Calculated properties

r2SCAN on HSE06 geometries gives the complex formed by beryllium on the gallium site and aluminum on the gallium site in wurtzite GaN (charge 0, spin 1/2, about Cs symmetry, nucleus: N with 1 Al at 1.90 Å and 3 Ga at 1.96 Å, 2.91 Å from the atom with the most spin) (remark: in a test radical the isotropic part was over 25% off the all-electron value) a ¹⁴N isotropic hyperfine coupling constant of 4.87 MHz and a dipolar hyperfine coupling T of ¹⁴N (A∥ = A_iso + 2T) of 2.66 MHz.
DD-PBE0 on HSE06 geometries gives platinum on the aluminum site in wurtzite AlN (charge -2, spin 1/2, about C1 symmetry, nucleus: N with 4 Al at 1.88 to 1.91 Å, 3.21 Å from the atom with the most spin) a ¹⁴N isotropic hyperfine coupling constant of 6.83 MHz, a dipolar hyperfine coupling T of ¹⁴N (A∥ = A_iso + 2T) of 1.04 MHz and a Voronoi spin population of the atom of 0.022 electrons.